DFT results

CsAgO2 (C2/c, monoclinic), at the lattice parameters of RbAgO2 / r2SCAN / static relative permittivity: 6.2
ordered ZnSe0.5S0.5 (Cm, monoclinic) / PBEsol / static relative permittivity: 9.5
CsNa2BiBr6 (R3, rhombohedral), (0001) biaxial strain, ε = -2.4% / PBEsol / static relative permittivity: 8.3
BaAlBSnO6 (R3, rhombohedral) / r2SCAN / static relative permittivity: 16.7
LiSr2AgO4 (P4/mmm, tetragonal) / PBEsol (remark: doubtful) / static relative permittivity: 14.4
NaZn2GaO4 (I-42m), +1% biaxial strain in the (110) plane / PBEsol / static relative permittivity: 8.2
Zn6S2TeSe3 (P1, triclinic), uniaxially strained by +1.5% along [001] / PBEsol (remark: doubtful) / static relative permittivity: 10.4
Be2Zn3S4Se (I-4m2), +2.4% shear strain between [100] and [001] / PBEsol / static relative permittivity: 8.5
Zn3TeS2 (I2_12_12_1, orthorhombic), (001) biaxial strain, ε = +1% / PBEsol (remark: doubtful) / static relative permittivity: 18.4
ScNbO4 (C2/m) / PBEsol / static relative permittivity: 22.0
RbO2Cl (Cmcm) / PBEsol / static relative permittivity: 6.7
ZnInGaSe4 (I-4) / PBEsol (remark: doubtful) / static relative permittivity: 11.6
HfTiSi2C4 (P3m1, trigonal) / r2SCAN+D3(BJ) / static relative permittivity: 16.4
magnesium orthovanadate (Cmce, orthorhombic), (001) biaxial strain, ε = -1% / r2SCAN / static relative permittivity: 8.7; vs expt.: unstrained Mg3V2O8 (orthorhombic, Cmce): static permittivity = 9.1 (ceramic, at microwave frequency)
Cs2MgCl4 (I4/mmm, tetragonal) / r2SCAN / static relative permittivity: 6.5
Mg4SSe2Te (P-4m2, tetragonal) / LDA / static relative permittivity: 7.4